DFT results

| compound | space group | theory | R(450 nm) [%] | R(550 nm) [%] | R(633 nm) [%] | R(650 nm) [%] |
|---|---|---|---|---|---|---|
| Ag3Zn2 | Immm | r²SCAN | 65 | 76 | 84 | 86 |
| Y2Ni3AgSn4 | P-4m2 | r²SCAN | 44 | 46 | 45 | 46 |